Simulation summary

We ran GW (G₀W₀@PBE) on TiSnS₄ in P3m1, #156 (biaxially strained by -2% in the (0001) plane) and found that its calculated E_g^dir is 1.528 eV.

When 4H-Si ((112̄0) in-plane biaxial strain of +3%, no out-of-plane cell relaxation) is calculated with DFT-PBE, the calculated bandgap is 0.5 eV. As measured, unstrained Si (crystalline, Fd-3m) has a band gap of 1.1 eV.

We ran DFT-PBE on KNbO3 in Amm2 (+4.5% shear strain between [001] and [010]) and found that its average high-frequency dielectric constant is 5.197. In the lab, unstrained KNbO3 (Amm2) shows an electronic permittivity of 4.69.

When GeSi₇ in Pmm2, #25 is calculated with Tersoff (force field), the atomic volume is 20 A^3/atom.

When CaHfS₃ in P3m1, #156 is calculated with DFT-r2SCAN, the atomic volume is 22 A^3/atom.

When MnPdTe₂ in P3̄m1, #164 is calculated with SevenNet-0 (machine-learned potential), the atomic volume is 23 A^3/atom.

When Ba₂TaOsO₆ in P4/mmm, #123 is calculated with optB88-vdW, the E_f is -2.8 eV per atom.

When InAlN₂ in R3̄m, #166 ((0001) in-plane biaxial strain of +1%, no out-of-plane cell relaxation) is calculated with PBE+SOC, the calculated bandgap is 1.8 eV. Experimentally, Al0.5In0.5N (alloy, wurtzite, P63mc) has an optical gap of 2.56 eV (film, sputtered on sapphire, degenerate n-type 10^20-10^21 cm-3, Burstein-Moss shifted).